First-principles data

At the r2SCAN+rVV10 level, orthorhombic Au₂CSe [Amm2] shows a formation enthalpy of 0.85 eV atom⁻¹.
At the r2SCAN+rVV10 level, monoclinic MoMn₃As₃ [C2/m] shows a formation enthalpy of -0.33 eV atom⁻¹.
At the r2SCAN level, triclinic PdGa₂O₃ [P1̄] shows a formation enthalpy of -1.65 eV atom⁻¹.
According to r2SCAN+U, monoclinic ZrV₃O₉ [Cc] has a formation enthalpy of -2.67 eV atom⁻¹.